Computed values

baddeleyite-type hafnium oxide, C-for-O substitution paired with a C-for-O substitution, charge -1, spin 1/2, on the O site with 4 Hf at a mean 2.20 Å and the O site with 3 Hf at a mean 2.08 Å, about C1 symmetry, nucleus: Hf with 6 O at 2.10 to 2.20 Å and 1 C at 2.35 Å, 2.93 Å from the atom with the most spin
functional: hybrid DFT (HSE06)
remark: hardly checked against measurements for such a metal; the orbital term is left out, and may be large; the isotropic part lacks core polarization
principal ¹⁷⁷Hf hyperfine value (smallest in size): 69.4 MHz
principal ¹⁷⁷Hf hyperfine value (middle in size): 71.0 MHz
principal ¹⁷⁷Hf hyperfine value (largest in size): 88.3 MHz